## Mg2GeSiO6 (R3), R3 order with 100% unlike pairs
GGA-PBE results
energy difference ΔE with respect to the R3 arrangement having 25% dissimilar-atom pairs: 89.18 meV/atom